Bi2O2Te (bismuth oxytelluride) [I4/mmm], in the unit cell of Bi2O2Se; GGA-PBE; elastic stiffness constant C44: 48.01 GPa
thorium nickel silicide (ThNi2Si2) [I4/mmm]; PET-OMat-S (machine-learned potential); elastic stiffness constant C44: 81.68 GPa; VRH Poisson's ratio: 0.290; polycrystalline P-wave velocity: 5.380 km s⁻¹; transverse acoustic velocity vT in polycrystalline form: 2.925 km s⁻¹; Debye temperature ΘD from the average sound velocity: 386.6 K
In2SeS [P-6m2]; MACE-MPA-0+D3(BJ) (machine-learned potential); elastic stiffness constant C44: 14.27 GPa
titanium molybdenum nitride (TiMoN) [I-4m2]; PET-MAD-S 1.6 (machine-learned potential); elastic stiffness constant C44: 98.38 GPa; VRH Poisson's ratio: 0.293; polycrystalline P-wave velocity: 7.276 km s⁻¹; transverse acoustic velocity vT in polycrystalline form: 3.934 km s⁻¹; Debye temperature ΘD from the average sound velocity: 571.4 K
Mg-Ce-Pt-Ag compound Mg4CePtAg2 [R-3m]; PET-OMat-S (machine-learned potential); elastic stiffness constant C44: 12.55 GPa
rock-salt ZrC [Fm-3m]; revPBE; elastic stiffness constant C44: 154.8 GPa; VRH Poisson's ratio: 0.200; polycrystalline P-wave velocity: 8.180 km s⁻¹; transverse acoustic velocity vT in polycrystalline form: 5.011 km s⁻¹; Debye temperature ΘD from the average sound velocity: 696.6 K [experimental value: C44 159.3 GPa (rock salt, single crystal), Poisson's ratio 0.2 (face-centred cubic), longitudinal speed of sound 8.24 km/s (298 K), Debye temperature 649 K (calorimetric, per gram-atom basis, average or preferred value, low-temperature heat capacity)]
Sc3GaN4 [P4/mmm]; GGA-PBEsol; elastic stiffness constant C44: 157.8 GPa; VRH Poisson's ratio: 0.212; polycrystalline P-wave velocity: 9.080 km s⁻¹; transverse acoustic velocity vT in polycrystalline form: 5.489 km s⁻¹; Debye temperature ΘD from the average sound velocity: 816.4 K
Ti-Ta-Mo-Co compound TiTaMoCo9 [P4mm]; MACE-MPA-0 (machine-learned potential); elastic stiffness constant C44: 144.2 GPa
rock-salt TaC [Fm-3m]; GGA-PBE; elastic stiffness constant C44: 184.5 GPa; VRH Poisson's ratio: 0.219; polycrystalline P-wave velocity: 6.607 km s⁻¹; transverse acoustic velocity vT in polycrystalline form: 3.962 km s⁻¹; Debye temperature ΘD from the average sound velocity: 585.2 K [experimental value: C44 153 GPa (B1, single crystal, ultrasonics), Poisson's ratio 0.25, Debye temperature 459 K (NaCl type, 298 K, diffraction, X-ray Debye-Waller factors)]
Al2PN [P-4m2]; GGA-PBEsol; elastic stiffness constant C44: 80.38 GPa
NaCuSc2Te4 [P4/mmm]; PET-OMAD-S (machine-learned potential); elastic stiffness constant C44: 15.71 GPa; VRH Poisson's ratio: 0.296; polycrystalline P-wave velocity: 3.974 km s⁻¹; transverse acoustic velocity vT in polycrystalline form: 2.139 km s⁻¹; Debye temperature ΘD from the average sound velocity: 244.2 K
PbHgSSe [P4/mmm]; PET-OMat-S (machine-learned potential); elastic stiffness constant C44: 13.96 GPa; VRH Poisson's ratio: 0.318; polycrystalline P-wave velocity: 3.055 km s⁻¹; transverse acoustic velocity vT in polycrystalline form: 1.577 km s⁻¹; Debye temperature ΘD from the average sound velocity: 177.6 K